DFT results

* additional F atom in a-Ti42C17N41, one cell, highest-energy saddle of the lowest-barrier percolating path, nearby atoms: Ti 1.97 Å, Ti 2.23 Å, N 2.37 Å, ZPE omitted: RPBE on rescaled r2SCAN geometries (remark: not checked against measurements; for H in metallic glasses such barriers are mostly above the measured ones; a learned potential made the glass) E_a for permeation from F2(g) per atom -1.48 eV, diffusion activation energy 2.32 eV
* additional Cl atom in a-Ru37Ta37N26, in one cell, at the highest saddle of the easiest endless path, with nearby atoms Ru 2.23, Ru 2.26, Ta 2.37, Ta 2.40, Ru 2.48, Ta 2.90 Å away, without zero-point energy: PBEsol on rescaled r2SCAN geometries (remark: not checked against measurements; an unconverged hop may be higher; for H in metallic glasses such barriers are mostly above the measured ones; a learned potential made the glass) E_a for permeation from Cl2(g) per atom 3.50 eV